At the PBEsol level, the (10-10) surface of BaPdAg2In4 in R-3m (6.7 Å film) shows a surface energy of 0.82 J/m2.
At the PBEsol level, the (100) surface of FePt4Ni3 in I4/mmm (3.8 Å film) shows a surface energy of 2.48 J/m2.
According to HSE06, a (11-20)-oriented trigonal ordered Cs0.5Rb0.5CdP surface in P-3m1, #164 (8.8 Å thick layer) has a surface energy of 0.37 J/m2.
At the SOGGA level, the (010) surface of MoPt2Ge3 in Pmc21 (9.3 Å film) (remark: doubtful: it includes the strain energy of another functional's geometry) shows a surface energy of 2.41 J/m2.
According to PET-MAD-S 1.6 (machine-learned potential), a (110)-oriented CsCl-type LuCd surface (7.7 Å thick layer) has a surface energy of 1.23 J/m2.
According to MS0, a (010)-oriented orthorhombic HfGeO4 surface in P2_12_12, #18 (10.0 Å thick layer) (remark: doubtful: it includes the strain energy of another functional's geometry) has a surface energy of 1.22 J/m2.
According to PET-OMat-S (machine-learned potential), a (010)-oriented monoclinic MoRuNi surface in P2_1/m, #11 (10.6 Å thick layer) has a surface energy of 2.37 J/m2.
At the r²SCAN+rVV10 level, the (11-20) surface of HfTiNi2 in R-3m (6.2 Å film) shows a surface energy of 2.37 J/m2.
According to HSE06, the (001) surface of Y2Pt6Al in C2/m (18.0 Å film) (remark: doubtful: it includes the strain energy of another functional's geometry) has a surface energy of 0.85 J/m2.
At the r2SCAN level, a (101)-oriented tetragonal Ti3Sb surface in I4/mcm, #140 (11.6 Å thick layer) shows a surface energy of 1.55 J/m2.
According to PET-OMAD-S (machine-learned potential), the (010) surface of Mo2AsS2 in P21/m (7.9 Å film) has a surface energy of 1.40 J/m2.
At the r²SCAN+D3(BJ) level, the (010) surface of InGa3AlSb5 in Cm (6.6 Å film) (remark: doubtful: it includes the strain energy of another functional's geometry) shows a surface energy of 0.69 J/m2.
According to HSE06, a (110)-oriented cubic CuInSn surface in F-43m, #216 (13.4 Å thick layer) (remark: doubtful: it includes the strain energy of another functional's geometry) has a surface energy of 0.59 J/m2.
At the PBEsol level, the (001) surface of RbTiSe2 in C2/c (8.3 Å film) shows a surface energy of 0.65 J/m2.
At the PBEsol level, a (110)-oriented tetragonal Ti3VCo4 surface in P4/mmm, #123 (4.1 Å thick layer) shows a surface energy of 2.05 J/m2.
According to WC, a (11-20)-oriented rhombohedral ordered Cd0.5Zn0.5S0.75Te0.25 surface in R3m, #160 (8.1 Å thick layer) (remark: doubtful: it includes the strain energy of another functional's geometry) has a surface energy of 0.28 J/m2.
According to MACE-MPA-0 (machine-learned potential), the (100) surface of Ca2Pt2Ge in Fdd2 (9.7 Å film) has a surface energy of 0.99 J/m2.
According to HSE06, a (100)-oriented orthorhombic Ta2NbWRu2 surface in Cmmm, #65 (8.9 Å thick layer) (remark: doubtful: it includes the strain energy of another functional's geometry) has a surface energy of 2.88 J/m2.
At the PBEsol level, a (100)-oriented tetragonal Ba2MgF6 surface in I4/mmm, #139 (8.0 Å thick layer) shows a surface energy of 0.48 J/m2.
At the MACE-MPA-0 (machine-learned potential) level, the (010) surface of Cd4S3Se in Pmn21 (14.4 Å film) shows a surface energy of 0.27 J/m2.
According to SOGGA, a (110)-oriented cubic Nb3Cr surface in Fm-3m, #225 (9.0 Å thick layer) has a surface energy of 2.58 J/m2.
At the HSEsol level, a (101)-oriented tetragonal NbV4Mn5 surface in P4/mmm, #123 (5.6 Å thick layer) (remark: doubtful: it includes the strain energy of another functional's geometry) shows a surface energy of 3.98 J/m2.
At the HSE03 level, a (001)-oriented orthorhombic Nb2Mo3Si10 surface in Fmmm, #69 (11.4 Å thick layer) (remark: doubtful: it includes the strain energy of another functional's geometry) shows a surface energy of 2.15 J/m2.
At the vdW-DF2 level, a (11-20)-oriented rhombohedral La3Pd2Ag surface in R-3c, #167 (11.5 Å thick layer) (remark: doubtful: it includes the strain energy of another functional's geometry) shows a surface energy of 0.76 J/m2.
At the r²SCAN+rVV10 level, the (101) surface of TlInF3 in I4/mmm (12.7 Å film) shows a surface energy of 0.79 J/m2.
At the r2SCAN level, a (110)-oriented monoclinic Sc3MoN4 surface in P2/c, #13 (7.9 Å thick layer) shows a surface energy of 2.17 J/m2.
At the LDA level, a (11-20)-oriented rhombohedral ordered Cd0.25Hg0.75S0.5Te0.5 surface in R3m, #160 (8.7 Å thick layer) (remark: doubtful: it includes the strain energy of another functional's geometry) shows a surface energy of 0.23 J/m2.
At the r2SCAN level, a (001)-oriented monoclinic TaO2 surface in P2_1/c, #14 (7.6 Å thick layer) shows a surface energy of 1.38 J/m2.
According to EAM (force field), a (10-10)-oriented hexagonal Ti2FeAl3 surface in P6_3/mmc, #194 (8.7 Å thick layer) has a surface energy of 1.12 J/m2.
At the HSE06 level, a (101)-oriented tetragonal Zr5AgIn4 surface in P4/mmm, #123 (9.2 Å thick layer) (remark: doubtful: it includes the strain energy of another functional's geometry) shows a surface energy of 1.68 J/m2.
According to PBEsol, a (110)-oriented tetragonal Ir3Pt surface in P4/mmm, #123 (5.8 Å thick layer) has a surface energy of 2.98 J/m2.
At the PBEsol level, a (010)-oriented orthorhombic W3Mo2Ni surface in Amm2, #38 (6.4 Å thick layer) shows a surface energy of 3.33 J/m2.